{"formula": "AsBi3Sb2Y6", "sg": "C2, no. 5", "xc": "SevenNet-l3i5 (machine-learned potential)", "S-wave velocity of the polycrystalline material [km/s]": 1.940, "elastic Debye temperature θ_D [K]": 207.6}
{"formula": "Co2P2Zr", "sg": "I4/mmm, no. 139", "xc": "GGA-PBEsol", "S-wave velocity of the polycrystalline material [km/s]": 3.928, "elastic Debye temperature θ_D [K]": 562.4}
{"formula": "Au4Ag3CdIn", "sg": "Cm", "xc": "SevenNet-l3i5 (machine-learned potential)", "S-wave velocity of the polycrystalline material [km/s]": 0.732, "elastic Debye temperature θ_D [K]": 93.62}
{"formula": "La8OPd2S3Se2", "sg": "C2/m, no. 12", "xc": "MACE-MPA-0 (machine-learned potential)", "S-wave velocity of the polycrystalline material [km/s]": 2.078, "elastic Debye temperature θ_D [K]": 234.3}
{"formula": "BeSSe3Zn3", "sg": "R3m, no. 160", "xc": "r²SCAN", "S-wave velocity of the polycrystalline material [km/s]": 2.748, "elastic Debye temperature θ_D [K]": 333.5}
{"formula": "Ni3PtCu12", "sg": "Im-3m", "xc": "EAM (force field)", "S-wave velocity of the polycrystalline material [km/s]": 2.497, "elastic Debye temperature θ_D [K]": 367.1}
{"formula": "BiFeO4", "sg": "I4_1md, no. 109", "xc": "GGA-PBEsol", "S-wave velocity of the polycrystalline material [km/s]": 2.272, "elastic Debye temperature θ_D [K]": 329.6}
{"formula": "Ag3AuMg2Y2", "sg": "I4mm, no. 107", "xc": "r²SCAN", "S-wave velocity of the polycrystalline material [km/s]": 1.970, "elastic Debye temperature θ_D [K]": 238.4}
{"formula": "TaTeSe3", "sg": "Ama2", "xc": "MACE-MPA-0 (machine-learned potential)", "S-wave velocity of the polycrystalline material [km/s]": 1.797, "elastic Debye temperature θ_D [K]": 202.1}
{"formula": "ZnCoTe2O6", "sg": "P21/c", "xc": "MACE-MPA-0 (machine-learned potential)", "S-wave velocity of the polycrystalline material [km/s]": 2.490, "elastic Debye temperature θ_D [K]": 356.3}
{"formula": "BiLa2SbY2", "sg": "Imma, no. 74", "xc": "SevenNet-l3i5 (machine-learned potential)", "S-wave velocity of the polycrystalline material [km/s]": 1.446, "elastic Debye temperature θ_D [K]": 153.6}
{"formula": "ordered Rh2Al1.5Ga0.5Ge", "sg": "Cm, no. 8", "xc": "PET-OMat-S (machine-learned potential)", "S-wave velocity of the polycrystalline material [km/s]": 2.551, "elastic Debye temperature θ_D [K]": 340.4}
{"formula": "Li3Lu3Se5S", "sg": "Cm", "xc": "r²SCAN", "S-wave velocity of the polycrystalline material [km/s]": 2.215, "elastic Debye temperature θ_D [K]": 262.0}
{"formula": "Al3CeIn5Pd2", "sg": "Cm, no. 8", "xc": "PET-OMat-S (machine-learned potential)", "S-wave velocity of the polycrystalline material [km/s]": 1.938, "elastic Debye temperature θ_D [K]": 232.0}
{"formula": "NiPd7Cu2", "sg": "Amm2", "xc": "EAM (force field)", "S-wave velocity of the polycrystalline material [km/s]": 2.095, "elastic Debye temperature θ_D [K]": 292.2}
{"formula": "Ge4Hf3Sb4Sc", "sg": "I4mm, no. 107", "xc": "PET-OMAD-S (machine-learned potential)", "S-wave velocity of the polycrystalline material [km/s]": 2.660, "elastic Debye temperature θ_D [K]": 321.1}
{"formula": "HfMg3N6Zr2", "sg": "C2/m, no. 12", "xc": "r²SCAN", "S-wave velocity of the polycrystalline material [km/s]": 4.679, "elastic Debye temperature θ_D [K]": 685.6}
{"formula": "AgAs8Au3In4", "sg": "P-1, no. 2", "xc": "PET-MAD-S 1.6 (machine-learned potential)", "remark": "doubtful: it relaxed to a cell whose proportions differ from the given one's by over 8%", "S-wave velocity of the polycrystalline material [km/s]": 1.636, "elastic Debye temperature θ_D [K]": 192.1}
{"formula": "MnScSi", "sg": "P4/nmm, no. 129", "xc": "GGA-PBEsol", "S-wave velocity of the polycrystalline material [km/s]": 3.653, "elastic Debye temperature θ_D [K]": 486.2}
{"formula": "Fe4Ga3Ir2Ru2Ti4Zn", "sg": "Fmm2, no. 42", "xc": "MACE-MPA-0 (machine-learned potential)", "S-wave velocity of the polycrystalline material [km/s]": 3.077, "elastic Debye temperature θ_D [K]": 428.8}
{"formula": "CoRh2", "sg": "P-3m1, no. 164", "xc": "GGA-PBEsol", "S-wave velocity of the polycrystalline material [km/s]": 3.590, "elastic Debye temperature θ_D [K]": 510.2}
{"formula": "MnRh6Cd4In", "sg": "Amm2", "xc": "PET-OMat-S (machine-learned potential)", "S-wave velocity of the polycrystalline material [km/s]": 2.187, "elastic Debye temperature θ_D [K]": 287.9}
{"formula": "Rb3LuSc2Po6", "sg": "C2/m", "xc": "r²SCAN", "S-wave velocity of the polycrystalline material [km/s]": 1.617, "elastic Debye temperature θ_D [K]": 159.4}
{"formula": "LaY3Sb3Bi", "sg": "Immm", "xc": "MACE-MPA-0 (machine-learned potential)", "S-wave velocity of the polycrystalline material [km/s]": 2.261, "elastic Debye temperature θ_D [K]": 235.9}